First-principles data

We ran r2SCAN meta-GGA on a random zinc-blende InP0.5As0.5 alloy and found that its mean Bader charge of In is 0.91 e, its mean Bader charge of As is -0.86 e and its mean Bader charge of P is -0.97 e.

We ran r2SCAN+rVV10 on tetragonal (P42/nmc) ZrO2 with In on 6.25% of the cation sites and compensating vacancies on 1.56% of the O sites (clamped to the polar phase's (001) plane at 0% biaxial strain, in its own lowest orientation, one quasi-random Zr30In2O63 cell) and found that its mean Bader charge of In is 2.00 e, its mean Bader charge of Zr is 2.69 e and its mean Bader charge of O is -1.35 e.

We ran r2SCAN+rVV10 on ZrO2 in the tetragonal P42/nmc phase with 3.12% indium and 3.12% tantalum substitution on the cation sublattice (zero stress, one Zr30InTaO64 special quasirandom structure (SQS)) and found that its mean Bader charge of In is 2.03 e, its mean Bader charge of Zr is 2.70 e, its mean Bader charge of Ta is 3.01 e and its mean Bader charge of O is -1.34 e.

We ran r2SCAN meta-GGA on amorphous In-Sn oxide (In:Sn = 1:1) (remark: a learned potential made the glass; not checked against measurements) and found that its mean Bader charge of In is 1.97 e, its mean Bader charge of Sn is 2.54 e and its mean Bader charge of O is -1.29 e.

We ran r2SCAN+rVV10 on polar orthorhombic (Pca21) HfO2 with In on 12.5% of the cation sites and compensating vacancies on 3.12% of the O sites (stress-free, one quasi-random Hf28In4O62 cell) and found that its mean Bader charge of In is 2.00 e, its mean Bader charge of Hf is 2.72 e and its mean Bader charge of O is -1.36 e.

When amorphous indium gallium zinc oxide with In:Ga:Zn = 10:1:1 is calculated with r2SCAN meta-GGA (remark: a learned potential made the glass), the mean Bader charge of In is 1.93 e, the mean Bader charge of Ga is 1.93 e, the mean Bader charge of Zn is 1.30 e and the mean Bader charge of O is -1.29 e.

We ran r2SCAN+rVV10 on P42/nmc tetragonal ZrO2, In on 12.5% of cation sites, compensating O vacancies on 3.12% of O sites (zero stress, one Zr28In4O62 special quasirandom structure (SQS)) and found that its mean Bader charge of In is 2.00 e, its mean Bader charge of Zr is 2.69 e and its mean Bader charge of O is -1.35 e.

When antipolar orthorhombic (Pbca) HfO2 with In on 12.5% of the cation sites and Nb on 12.5% of the cation sites (stress-free, one quasi-random Hf24In4Nb4O64 cell) is calculated with r2SCAN+rVV10, the mean Bader charge of In is 2.04 e, the mean Bader charge of Hf is 2.73 e, the mean Bader charge of Nb is 2.88 e and the mean Bader charge of O is -1.33 e.

We ran r2SCAN meta-GGA on amorphous In-Zn oxide (In:Zn = 1:5) (remark: a learned potential made the glass) and found that its mean Bader charge of In is 1.91 e, its mean Bader charge of Zn is 1.28 e and its mean Bader charge of O is -1.28 e.

When tetragonal (P42/nmc) Hf0.5Zr0.5O2 with In on 12.5% of the cation sites and Ta on 12.5% of the cation sites (stress-free, one quasi-random Hf12Zr12In4Ta4O64 cell) is calculated with r2SCAN+rVV10, the mean Bader charge of In is 2.02 e, the mean Bader charge of Hf is 2.74 e, the mean Bader charge of Zr is 2.69 e, the mean Bader charge of Ta is 3.02 e and the mean Bader charge of O is -1.33 e.

When polar o-ZrO2 co-doped on the cation sublattice with In (12.5%) and Nb (12.5%) (zero stress, one Zr24In4Nb4O64 special quasirandom structure (SQS)) is calculated with r2SCAN+rVV10, the mean Bader charge of In is 2.03 e, the mean Bader charge of Zr is 2.69 e, the mean Bader charge of Nb is 2.88 e and the mean Bader charge of O is -1.31 e.

When vacancy-compensated In-doped Pca2₁ Hf0.5Zr0.5O2, In on 12.5% of cation sites and vacancies on 3.12% of O sites (zero stress, one Hf14Zr14In4O62 special quasirandom structure (SQS)) is calculated with r2SCAN+rVV10, the mean Bader charge of In is 2.00 e, the mean Bader charge of Hf is 2.73 e, the mean Bader charge of Zr is 2.68 e and the mean Bader charge of O is -1.35 e.

We ran r2SCAN+rVV10 on Hf0.5Zr0.5O2 in the tetragonal P42/nmc phase with 6.25% indium and 6.25% tantalum substitution on the cation sublattice (zero stress, one Hf14Zr14In2Ta2O64 special quasirandom structure (SQS)) and found that its mean Bader charge of In is 2.03 e, its mean Bader charge of Hf is 2.74 e, its mean Bader charge of Zr is 2.70 e, its mean Bader charge of Ta is 3.03 e and its mean Bader charge of O is -1.35 e.

When amorphous In_1Ga_5O_x is calculated with r2SCAN meta-GGA (remark: a learned potential made the glass), the mean Bader charge of In is 1.98 e, the mean Bader charge of Ga is 1.97 e and the mean Bader charge of O is -1.32 e.